disilicon dinitride oxide [Cmc21, orthorhombic], P_Si-F_O pair, charge +1, spin 1/2, about C1 symmetry, nucleus: N with 1 P at 1.65 Å and 2 Si at 1.77 to 1.78 Å, 1.65 Å from the atom with the most spin | r2SCAN on HSE06 geometries (remark: in a test radical the isotropic part was over 25% off the all-electron value) | isotropic ¹⁴N hyperfine coupling a: 20.6 MHz | axial ¹⁴N hyperfine coupling b (A∥ = a + 2b): 7.72 MHz
bixbyite In2O3 [Ia-3], Mg on In's site next to Sn on In's site, in its lowest form at each charge | DD-r2SCAN (remark: not checked against measurements) | relaxation volume (charge +1, Fermi level at the valence band top): -5.4 Å³ | relaxation volume (charge +1, Fermi level at the conduction band bottom): 0.3 Å³
the reaction Al(CH3)2Cl* → Al(CH3)Cl* + CH3* on Al-terminated Al3Ti(110) precovered with 3.6 N(CH3)2 per nm², 1.4 nm² cell | optB88-vdW//rev-vdW-DF2 (remark: the same calculation in rev-vdW-DF2 missed its lab check on clean surfaces' barriers; an adsorbed state may be short-lived; the layer rearranges into a higher form than its reference, and a lower one may exist; no saddle, as the path falls straight to the products) | energy of the proposed path's top above the adsorbed reactant: 0.29 eV
monoclinic hafnia, Y_Hf-F_O pair, in its lowest form at each charge | r2SCAN (remark: not checked against measurements) | relaxation volume (charge 0): 6.8 Å³ | slope of the formation energy with tensile biaxial strain in the (001) plane (charge 0): -113 meV/% | slope of the formation energy with tensile strain under uniaxial stress along [100] (charge 0): -46 meV/%